Computed values

SrLaCuFeO5 (Cc, no. 9) was studied in r2SCAN+U, where its volumetric mass density equals 5.74 g/cc and its formation energy with respect to competing phases equals 36 meV/atom.
Within DFT-r2SCAN, TiFeCoGa (F-43m, no. 216) is found to have a volumetric mass density of 8.09 g/cc, a formation energy with respect to competing phases of 33 meV/atom and a cohesive energy per atom of 4.58 eV per atom.
NaScAs2O7 (C2) was studied in DFT-r2SCAN, where its volumetric mass density equals 3.81 g/cc, its formation energy with respect to competing phases equals -31 meV/atom and its cohesive energy per atom equals 4.91 eV per atom.
β-NiUO4 was studied in r2SCAN+U, where its volumetric mass density equals 8.24 g/cc and its formation energy with respect to competing phases equals 10 meV/atom.
Ni2CuGaGe (Pnma, no. 62) (spin-paired calculation) was studied in DFT-r2SCAN, where its volumetric mass density equals 8.40 g/cc, its cohesive energy per atom equals 4.19 eV per atom and its density of states at the Fermi level equals 0.451 per eV per atom.
Within DFT-r2SCAN, SrSb (Pmmn, no. 59) is found to have a volumetric mass density of 4.61 g/cc, a formation energy with respect to competing phases of -21 meV/atom and a cohesive energy per atom of 3.34 eV per atom.
Fe6GeSi (P4/mmm, no. 123) was studied in DFT-r2SCAN, where its volumetric mass density equals 8.22 g/cc and its cohesive energy per atom equals 4.62 eV per atom.
Lu2MgBi3 (P63/mcm) was studied in DFT-r2SCAN, where its volumetric mass density equals 9.27 g/cc, its formation energy with respect to competing phases equals 85 meV/atom, its cohesive energy per atom equals 3.48 eV per atom and its density of states at the Fermi level equals 0.34 per eV per atom.